Task: estimate the r2SCAN+SOC result for Al substituting for As in a sheet of SnAsTe3 (1 in 7).
Answer: work function 4.97 eV

Task: estimate the r²SCAN result for a (001) slab of PbVO3Cl (Pnma) (7.1 Å thick).
Answer: electron affinity 5.07 eV

Task: estimate the r²SCAN result for a neutral Y vacancy (14-fold site) in Y3RhZn2 (P4/mmm) (24-atom cell).
Answer: density of states within about 0.4 eV of the Fermi level 0.632 states/eV per atom

Q: What does HSE06 give for a (110) slab of CdSbO2Cl (P21/m) (9.9 Å thick)?
A: The calculated smallest direct gap is 3.582 eV.